GaAlN2 (P4/mmm), neutral Ga-site vacancy, +0.8% biaxial strain in the (001) plane, 32-atom supercell by PBEsol → mean outward relaxation of the nearest neighbours around the defect 0.089 angstrom, maximum host-atom displacement 0.101 angstrom
Al2Cu (C2/m), neutral Cu-on-Al antisite (next to 6 Al and 6 Cu), 36-atom simulation cell by PBE → mean outward relaxation of the nearest neighbours around the defect -0.030 angstrom, maximum host-atom displacement 0.136 angstrom